With r2SCAN+rVV10, we obtain for Au/Ta(110) (single adatom, 3% biaxial tensile strain) (remark: the program warned about an electronic state) a minimum adatom–Ta distance in the ground-state adsorption geometry of 2.68 angstrom, a zad − z_top(clean) at the lowest-energy site of 1.97 angstrom, a Bader partial charge at the energetically preferred site of -0.77 e and an abs(μ_spin) on the adatom (Hirshfeld, lowest site) of 0.00 Bohr magnetons.
Calculations on the dissociation of Si₃H₈* into SiH₃SiH₂SiH₂* and H* on the Si-terminated C54 TiSi₂(111) surface precovered with 5.9 I atoms/nm² (simulation cell of 1.36 nm² in the surface plane) with harmonic transition-state theory on r2SCAN+rVV10//rev-vdW-DF2 (remark: the same calculation in rev-vdW-DF2 missed its lab check on clean surfaces' barriers; it may split as it lands; the layer has a lower arrangement that the search missed; the layer rearranges into a higher form than its reference, and a lower one may exist) yield a log10 k_fwd (s⁻¹) at 200 °C of 4.8, a log10 k_fwd (s⁻¹) at 300 °C of 5.9 and a log10 k_fwd (s⁻¹) at 400 °C of 6.6.
With r2SCAN+rVV10//rev-vdW-DF2, we obtain for HCO on Al/Cu-terminated η2-CuAl(001) (axis setting b < c < a) (remark: the same calculation in rev-vdW-DF2 missed its lab check) a reaction energy to form it from the gases CH₄, H₂O and H₂ of 1.30 eV.
Calculations on the gas-phase ligand exchange Ir(Me-amd)(CO)2 + AlH3 → IrH(CO)2 + AlH2(Me-amd) (Me-amd: N,N'-dimethylacetamidinate) with ωB97X-D3(BJ) yield a S(TS) − ΣS(isolated starting reactants) at 298 K and 1 bar for step 1 of 2 on the singlet path of -185.0 J/(mol K) and a ΔZPE‡ relative to separated reactants (singlet path, step 1 of 2) of 12.8 kJ mol⁻¹.
Calculations on RuF₅ on Ru(0001) with 23.6 preadsorbed B atoms per nm² (simulation cell of 1.02 nm² in the surface plane) with rev-vdW-DF2 (remark: the surface itself rearranges; the layer rearranges into a higher form than its reference, and a lower one may exist; an adsorbed state may be short-lived; it may split as it lands; the layer has a lower arrangement that the search missed; the search may have missed a lower arrangement of the layer) yield an adsorbate net charge from Bader charge analysis of -2.49 e, a change in surface work function after adsorption of 0.94 eV and a highest unscaled harmonic adsorbate frequency ω_max of 610 cm^-1.
Calculations on a Ga atom (bonded to 4 O; 3.52 Å from the defect) at an O vacancy holding one H (charge -1; as H on metal; the missing O was bonded to 1 In and 2 Ga; nearest metals In at 1.9 Å, Ga at 2.0 Å, Ga at 2.8 Å, Ga at 3.5 Å and Ga at 3.6 Å) in a-In-Ga-O (cation ratio In:Ga = 1:5) with r2SCAN (remark: such values missed their lab check; a learned potential made the glass; it may ionize in a larger cell; metals trap two of the electrons, and in HSE06 such forms are almost never as stable as charge +1) yield a C_Q(⁷¹Ga) of 16.1 MHz and a quadrupolar asymmetry parameter ηQ of 0.80.
With r2SCAN, we obtain for Hf₀.₅Zr₀.₅O₂ (polar orthorhombic Pca2₁) doped with Tm on 6.25% of the cation sublattice and charge-balanced by vacancies on 1.56% of O sites (σ = 0, Hf₁₅Zr₁₅Tm₂O₆₃ SQS (one configuration), homogeneous P reversal through P4_2/nmc) (remark: not checked against measurements) a ferroelectric switching barrier of 46.8 meV per formula unit, a total energy change on polarization reversal with the dopant configuration frozen of 13.2 meV per formula unit and a Ps along c (ΔP/2) of 47.6 μC/cm².
With r2SCAN, we obtain for cleavage fracture on a (111) plane decorated with Se_Al substitutional defects in aluminum (space group Fm3̄m) (Se in the uncleaved crystal, Se areal density 3.63 nm⁻², i.e. 1 per 4 primitive 2D cells, uncharged cell, interlayer spacing 2.30 Å at the cut) (remark: estimated from the stress that remains) a dilation normal to the plane of the sheet of 0.35 angstrom.
With r2SCAN-D4/SMD//B3LYP-D4 with no outer waters and a literature proton hydration energy, we obtain for the ionization of [Y(C₆H₅O₇)(H₂O)₅] in water to its conjugate base [Y(C₆H₄O₇)(H₂O)₅]⁻ and H⁺ (ligand, in any protonation state: citrate) (remark: the same calculation in ωB97M-V/SMD missed its lab check; the method's mean absolute error on like measurements is 4.0 log units) an acid dissociation exponent at 25 °C of 13.4.
With ωB97X-D3(BJ), we obtain for the product complex of the gas-phase reaction Mo(MeCp)(CO)2(NO) + SiH(OSiH3)3 → MoH(CO)2(NO) + Si(OSiH3)3(cyclo[C(CH3)CHCHCHCH]) (singlet; second reactant: a molecular model of a hydride; surface modeled: silica) a ΔS(298 K, 1 bar) relative to separated reactants of -209.1 J/(mol K) and a Hirshfeld group charge Q of the atoms originating from the first reactant of 0.12 e.
Calculations on an O atom (bonded to 1 In and 2 Ga; 2.95 Å from the defect) at an O vacancy holding two H (charge +2; as one H on metal and a hydroxyl; the missing O was bonded to 1 In and 2 Ga; nearest metals Ga at 1.8 Å, Ga at 2.0 Å, In at 2.6 Å, In at 3.3 Å and In at 3.3 Å) in amorphous In-Ga oxide (In:Ga = 2:1) with r2SCAN (remark: such values missed their lab check; a learned potential made the glass; includes a lasting rearrangement of the glass) yield an oxygen-17 quadrupolar coupling C_Q of 5.05 MHz and a quadrupolar asymmetry parameter ηQ of 0.57.
Calculations on Sc on Hf's site in HfO2 (space group Pca21) (net spin 2 μB at charge +1 and 1 μB at charge 0) with HSE06 (remark: the same atoms are lower as another defect; the host itself traps this carrier about as well) yield an ε(1+/0) − Ev of 0.52 eV and an Ec − ε(1+/0) of 5.57 eV.